Simulation summary

reaction Ru(C6H6)(chd)* → Ru(cyclo[CCHCHCHCHCH])(chd)* + H* on Al-terminated RuAl(100) precovered with 14.9 Al per nm², 1.61 nm² cell, chd: 1,3-cyclohexadiene
functional: harmonic transition-state theory on optB88-vdW//rev-vdW-DF2
remark: the same calculation in rev-vdW-DF2 missed its lab check on clean surfaces' barriers; the layer is metastable; may be too fast, as any rise to the separated fragments isn't counted
log10 of the forward rate constant in s⁻¹ (200 °C): 2.4
log10 of the forward rate constant in s⁻¹ (300 °C): 4.1
log10 of the forward rate constant in s⁻¹ (400 °C): 5.3
log10 of the reaction probability per collision from the gas (300 °C): -5.0

slab model of the tetragonal HfO₂ (110) surface (P42/nmc, free-standing, 6 cation layers), 2 adsorbed NH₃ per face per 26 Å² surface unit cell, indices based on a 3.6 × 3.6 × 5.2 Å unit cell
functional: LDA on r2SCAN+rVV10 geometries
remark: not checked against measurements; it may have no barrier to the lower form; only metastable
surface energy (mean of both faces, relative to the crystal and free NH3 at 0 K): 0.50 J/m2
energy relative to the bulk monoclinic (P21/c) phase and free NH3 at 0 K: 250.6 meV per cation

MgZnO2 (Pmc21) with Zr on 3.12% of the Mg sites (6.6×10²⁰ cm⁻³), ordered alloy, periodic array of neutral dopants, at the undoped r2SCAN lattice, no spin-orbit coupling
functional: LAK on r2SCAN geometries
remark: not checked against measurements
dopant scattering potential for electrons (rms matrix element times cell volume, between states 0.56 Å⁻¹ apart and 0.78 eV from the band edge): 91 eV Å³

the reaction Si3H8* + Br* → SiH3SiH2SiH2* + HBr* on Si-terminated tetragonal MoSi2(112) precovered with 6.5 Br per nm², 1.24 nm² cell
functional: rev-vdW-DF2
remark: the layer has a lower arrangement that the search missed; the barrier may be too high, as the path starts above the reactants' lowest state; the surface itself rearranges; the layer rearranges into a higher form than its reference, and a lower one may exist
Si-H distance in the transition state (breaking bond): 1.84 Å
H-Br distance in the transition state (forming bond): 1.67 Å
magnitude of the transition state's imaginary frequency (rigid slab): 247 cm-1
net Bader charge on the adsorbate in the transition state: -0.11 e
zero-point correction to the forward barrier: -0.10 eV

wurtzite ZnO with Na on 8.33% of the cation sites and In on 8.33% of the cation sites, stress-free, one quasi-random Zn40Na4In4O48 cell, lowest unconstrained path found for polarization reversal in 48 formula units
functional: HSE06 on r2SCAN+rVV10 geometries
theoretical band gap (at the transition state): 2.15 eV

α-cristobalite SiO2(101) with 4.9 single silanols per nm², band of the bend of CH bonded to two C and Ru (the 3rd highest in wavenumber of 3 such; 5 modes per cell) at the reacting site before the step O-Ru(EtCp)* + N2H4 → O-Ru(NHNH2)* + EtCpH (earlier: Ru(EtCp)(dmpd) binds at O-H and loses dmpd as Hdmpd; dmpd = 2,4-dimethylpentadienyl), 1.6 nm² cell
functional: GGA-PBEsol
remark: not checked against measurements; another conformer than in r2SCAN+rVV10
infrared intensity (per cell, field normal to the surface): 25 km/mol

Si₀.₅Ge₀.₅(100)-(2×1):H (one H per dimer atom), etch step (*Si)GeH3 + H(g) → *Si• + GeH4(g) (H• breaking the last Ge-Si back bond, from the Ge side; once the site has reacted with 2 H2), site Ge initially bonded to H (1.53 Å), H (1.53 Å), H (1.54 Å) and Si (2.40 Å), breaking the 2.40 Å bond, 1.22 nm² cell
functional: HSE06-D3(BJ)//r2SCAN+rVV10 with a ωB97M-V cluster correction
remark: not checked against measurements; one random arrangement of the alloy
adsorption energy before reaction (negative if bound): 0.04 eV

InGaZnO4 (P2/m), Co on Ga's site, Ga and Zn ordered in rows, charge -1, spin 3/2, about Cs symmetry, nucleus: Ga with 5 O at 1.85 to 2.20 Å, 3.31 Å from the atom with the most spin, mean of 2 alike
functional: DD-PBE0 on HSE06 geometries
net spin on the atom (in its Voronoi cell): 0.003 electrons

Ru(0001), with a quarter layer of O in hcp hollows (2×2), band of the antisymmetric Pt-C stretch of CH3 bonded to Pt (one mode per cell) at the reacting site after the step Pt(MeCp)Me3 → Pt(MeCp)Me2* + Me*, simulation cell of 1.0 nm²
functional: rev-vdW-DF2
remark: such values missed their lab check in r2SCAN+rVV10; the product may have lower forms
harmonic wavenumber: 505 cm-1

solid Hf2(C6H15NSi)2(NMe2)4 (C6H15NSi has SMILES CC(C)(C)[Si](C)(C)[N-2]), molecular crystal in the P21/c structure, primitive cell of 2 formula units
functional: r2SCAN+rVV10//rev-vdW-DF2
remark: the same calculation in rev-vdW-DF2 missed its lab check on differences between like compounds; melting and decomposition are ignored
log10 of the vapor pressure in Pa (25 °C): -7.6
log10 of the vapor pressure in Pa (125 °C): -0.6
log10 of the vapor pressure in Pa (175 °C): 1.7
log10 of the vapor pressure in Pa (225 °C): 3.5
sublimation temperature at a vapor pressure of 1 Torr: 459 K

VSi2 (P6222), He migration by the interstitial mechanism
functional: RPBE on rescaled r2SCAN geometries
remark: not checked against measurements; reaching this path from the most stable site may cost more
migration barrier for diffusion along [001] (without zero-point energy): 0.08 eV
migration barrier for diffusion along [001] (with zero-point energy from r2SCAN): 0.06 eV

the gas-phase protolysis TaH3Cp2 + CH3OH → TaH2(CH3O)Cp2 + H2
functional: ωB97X-D3(BJ)
Ta-O distance (new bond in the first product): 2.02 Å
Ta-O Mayer bond order (new bond in the first product): 0.90
Hirshfeld charge on the Ta in the first product: 0.41 e
H-H distance (new bond in the second product): 0.76 Å
H-H Mayer bond order (new bond in the second product): 1.00